First-principles data

* ordered Mg0.4Cd0.4Zn0.2Se (space group Imm2, No. 44): DFT (PBEsol) lowest Γ-point phonon frequency excluding acoustic modes (imaginary reported as negative) 32.78 1/cm, lowest photon energy hν with α ≥ 10 μm⁻¹ 2.772 eV, reflectivity R(λ = 589 nm) 22.91 %, refractive index at 589 nm 2.799, extinction coefficient k at 589 nm 0.301, refractive index at 193 nm 2.042
* S7TeW3Zr (space group P3m1, No. 156): GFN1-xTB (tight binding) (remark: doubtful: it relaxed to a cell whose proportions differ from the given one's by over 8%) lowest Γ-point phonon frequency excluding acoustic modes (imaginary reported as negative) 14.76 1/cm